[DFT-PBEsol] Hg5Se2Te3 in R3m, No. 160: formation energy = -0.2 eV/atom
[SevenNet-l3i5 (machine-learned potential)] Li4H2O2BrCl in Pm, No. 6: formation energy = -1.6 eV/atom
[DFT-PBEsol] PtPdCa2H8 in C2/m, No. 12: formation energy = -0.5 eV/atom
[DFT-r2SCAN] TiNbHf2N4 in Pmm2, No. 25: formation energy = -1.7 eV/atom